DFT results

1. nitrided SiO2 on Si0.75Ge0.25(110) strained to Si, Si atom (bonded to 1 O at 1.64 Å and 3 Si at 2.35 to 2.37 Å; bonded to the added O; 1.1 Å into the Si0.75Ge0.25 from the interface) at an N dangling bond (backed by two Si) with O in place of the N (charge 0; 0.1 Å into the amorphous SiO2 from the interface) in a stack: HSE06 ΔSCF (remark: atoms' shifts narrowly missed their lab check; one small model of the interface; the frozen core made Si's shifts 12% too large in test molecules) Si 2p core-level shift relative to the mean binding energy inside defect-free Si0.75Ge0.25 0.73 eV
2. tetragonal N5 Ta4 in I4/m, no. 87, Y substitutional on Ta, rich limits set by the pure elements or spontaneous vacancies, ignoring other compounds: r²SCAN (remark: not checked against measurements) solution energy of Y under Ta-rich conditions, relative to bulk Y -0.51 eV, solution energy of Y under N-rich conditions, relative to bulk Y -2.47 eV